Q: What does DFT-r2SCAN give for pyrochlore lutetium stannate?
A: The total magnetic moment per atom is 0.00 μB per atom.

Task: estimate the DFT-r2SCAN result for orthorhombic barium metatantalate (BaTa2O6) (Cmcm).
Answer: total magnetic moment per atom 0.00 μB per atom

Task: estimate the r²SCAN0 result for Mg2GeO4 (Cmc21).
Answer: total magnetic moment per atom 0.00 μB per atom

Task: estimate the DFT-r2SCAN result for hexagonal HfTi6Sn4 (P-6m2).
Answer: total magnetic moment per atom 0.00 μB per atom

Task: estimate the DFT-r2SCAN result for cubic Zr3Cd2O (P4132) (remark: the magnetic order is undecided).
Answer: total magnetic moment per atom 0.11 μB per atom

Q: What does r²SCANh give for monoclinic Rb2TeS4 (C2/m)?
A: The total magnetic moment per atom is 0.00 μB per atom.

Q: What does DFT-r2SCAN give for monoclinic Sc6AsSe5 (C2/m)?
A: The total magnetic moment per atom is 0.00 μB per atom.

Task: estimate the optB86b-vdW result for rhombohedral InSiS3 (R-3).
Answer: total magnetic moment per atom 0.00 μB per atom

Q: What does DFT-r2SCAN give for CsSbS2 (P21/c)?
A: The total magnetic moment per atom is 0.00 μB per atom.

Q: What does DFT-r2SCAN give for tetragonal Fe5Ga2Si (P4/mmm)?
A: The total magnetic moment per atom is 1.46 μB per atom.

Q: What does DFT-r2SCAN give for K3AuSi4 (Pmmn)?
A: The total magnetic moment per atom is 0.00 μB per atom.

Task: estimate the DFT-r2SCAN result for cubic PtIn6Ge2O9 (Fm-3m).
Answer: total magnetic moment per atom 0.00 μB per atom

Q: What does r²SCAN+U give for cubic calcium indate (CaIn2O4) (Fd-3m)?
A: The total magnetic moment per atom is 0.00 μB per atom.

Q: What does DFT-r2SCAN give for rock-salt vanadium mononitride?
A: The total magnetic moment per atom is 0.00 μB per atom.

Q: What does DFT-r2SCAN give for Hf3ZrN2 (Pm)?
A: The total magnetic moment per atom is 0.00 μB per atom.

Q: What does r²SCAN+U give for triclinic SrCuO2(O2) (P-1)?
A: The total magnetic moment per atom is 0.00 μB per atom.